Calculated properties

[HSE06] WBe₃N₄ (space group P4̄3m, cubic): calculated band gap Eg = 4.46 eV
[r2SCAN] Co₃MnY₂ (space group R3̄m, rhombohedral): cell volume per atom = 16.3 Å3/atom